tetragonal Sc1 V2(100) slab [I4/mmm], t$_{film}$ = 7.9 Å / r²SCAN / work function: 3.2 eV
cubic Ge1 Mg1 Pd1 Pt1(110) slab [F$\bar{4}$3m], t$_{film}$ = 8.8 Å / GGA-PBEsol / DOS near E$_F$ (about ±0.2 eV): 0.481 states/eV per atom
Mn2IrN [P-6m2] / GGA-PBEsol / elastic constant C$_{13}$: 240.6 GPa / elastic constant C$_{33}$: 670.6 GPa / elastic constant C$_{44}$: 142.7 GPa / ν$_{VRH}$: 0.279 / polycrystalline longitudinal sound velocity: 6.843 km/s / shear sound speed (polycrystalline): 3.791 km/s
tetragonal Nb2 Pd9 V1 [P4/mmm], Va$_\text{Nb}^{0}$, cell size N$_{atoms}$ = 24 / r²SCAN / net spin magnetic moment per cell: 3.407 Bohr magnetons / maximum spin magnetic moment on a single atom: 2.027 Bohr magnetons